1. pyrite-type GeN2, As_Ge defect, sublattice concentration 1/8: GGA-PBEsol calculated E_LUMO − E_HOMO 0.000 eV
2. HfSn3S2Se6 [P2/m], P_S defect, sublattice concentration 1/4: vdW-DF2 (remark: doubtful: the moment doesn't fit the electron count, so bands are partly filled on this k-mesh) calculated E_LUMO − E_HOMO 0.000 eV
3. GeAl2O4 [Ama2], Cd substituting for Al, 1 in 12: PBE0 calculated E_LUMO − E_HOMO 2.814 eV, M_tot per cell 1 μB, maximum local spin moment 0.193 μB
4. Si4CGe3 [Pmm2]: optPBE-vdW calculated E_LUMO − E_HOMO 0.000 eV
5. CsAg3Se2 [C2/m]: DFT-LDA calculated E_LUMO − E_HOMO 0.000 eV
6. In2AlPSb2 [P3m1], In_Al[0] defect (next to 4 Sb), 48-atom simulation cell: r²SCAN calculated E_LUMO − E_HOMO 0.000 eV
7. stannite copper cadmium germanium selenide [I-42m], Pb_Cd defect, sublattice concentration 1/4: GGA-PBEsol calculated E_LUMO − E_HOMO 0.000 eV
8. MgHfPt2Bi2 [Fdd2]: HSE calculated E_LUMO − E_HOMO 0.059 eV
9. La3MoO6 [R-3], neutral Cu interstitial, 40-atom cell: r2SCAN+D3(BJ) (remark: not the ground state) calculated E_LUMO − E_HOMO 0.457 eV
10. Ga5Al3N7P [P3m1], In_Ga defect (site 3 of 5), sublattice concentration 1/15: r²SCAN calculated E_LUMO − E_HOMO 0.000 eV
11. LaBiTe [P4/nmm]: HSE calculated E_LUMO − E_HOMO 0.146 eV
12. Ga7P6Sb [R3m], V_P[0] defect (site 6 of 6), 42-atom simulation cell: HSE calculated E_LUMO − E_HOMO 0.000 eV